DFT results

Task: estimate the DFT-r2SCAN result for In₁₁La₃Pd (P4/mmm, #123).
Answer: small-sphere absorption in water over the 400–700 nm range 17 μm²/μm³ and small-sphere absorption in water over the 700–1350 nm range 3.6 μm²/μm³

Q: What does r2SCAN+rVV10 give for K2AuTaS4 (Fddd)?
A: The E above hull is 36 meV/atom, the cohesive energy (E_coh) is 4.42 eV per atom, the mass per unit volume is 4.56 g cm⁻³ and the ΔE_f with SOC is -1.125 eV per atom.

Q: What does r2SCAN+rVV10 give for MgNpRb₂S₄ (P2/m, #10)?
A: The E above hull is 22 meV/atom, the cohesive energy (E_coh) is 4.29 eV per atom, the mass per unit volume is 4.50 g cm⁻³ and the ΔE_f with SOC is -1.698 eV per atom.

Task: estimate the r2SCAN shifted to the HSE06 gap result for KRbSnZn (P2₁/m, #11).
Answer: n(589 nm) at 36° from the a axis 3.43, n (E ∥ b, λ = 589 nm) 4.39 and RI at 589 nm (53° from the c axis) 4.98

Q: What does DFT-r2SCAN give for As₂CrZr (P-3m1, #164)?
A: The bare intraband plasma frequency ħω_p is 3.05 eV, the minimum unscreened ħω_p over polarizations is 2.19 eV, the energy of the lowest-lying plasmon is 18.59 eV, the solar absorptance α_s (opaque) is 50 %, the daylight transmittance of a 10 nm film is 36 % and the hyperbolic spectral bandwidth Δ(ħω) is 0.00 eV.

Q: What does DFT-r2SCAN give for Au₂CuZn (P4/mmm, #123)?
A: The bare intraband plasma frequency ħω_p is 9.00 eV, the −ε′/ε″ (633 nm) is 5.2, the solar absorptance α_s (opaque) is 16 %, the daylight transmittance of a 10 nm film is 52 %, the hyperbolic spectral bandwidth Δ(ħω) is 0.00 eV and the avg. Im ε_inter for λ from 800 to 2500 nm is 13.

Task: estimate the DFT-r2SCAN result for Ba₂CeO₆Tc (Fm-3m, #225).
Answer: ⟨V_Bader⟩(Ba) 23.1 Å3, ⟨V_Bader⟩(Ce) 14.9 Å3, ⟨V_Bader⟩(Tc) 10.3 Å3 and ⟨V_Bader⟩(O) 13.4 Å3

Task: estimate the r2SCAN+rVV10 result for GeSiSe3 (C2/m).
Answer: Ge 4s orbital occupancy per atom 1.8, occupied Ge 4s band center relative to the valence band maximum -6.99 eV, Ge 4p orbital occupancy per atom 2.0, Si 3p orbital occupancy per atom 2.3, Se 4p orbital occupancy per atom 4.4 and occupied Se 4p band center relative to the valence band maximum -3.21 eV

Task: estimate the DFT-r2SCAN result for In₂La₅Rh (Pbam, #55).
Answer: mean Bader charge on lanthanum atoms 1.11 e, mean Bader charge on rhodium atoms -2.04 e and mean Bader charge on indium atoms -1.76 e

Q: What does r2SCAN+U shifted to the HSE06 gap give for MnNbO₄ (Pm, #6)?
A: The n(589 nm) at 33° from the a axis is 2.15, the RI at 589 nm (40° from the c axis) is 2.29 and the n (E ∥ b, λ = 589 nm) is 2.49.

Q: What does r2SCAN+rVV10 give for C₁₀H₁₀N₆ (P-1, #2)?
A: The atomic volume is 9 Å³/atom.

Q: What does r2SCAN+rVV10 shifted to the HSE06 gap give for C31H24N9O (P1)?
A: The RI (long-wavelength limit) is 2.41, the high-frequency relative permittivity is 5.81, the optical birefringence (λ → ∞) is 1.046, the Δn at 589 nm is 0.706, the optical absorption edge at 1 μm⁻¹ (direct transitions only) is 0.53 eV and the theoretical absorption onset energy minus bandgap is 0.01 eV.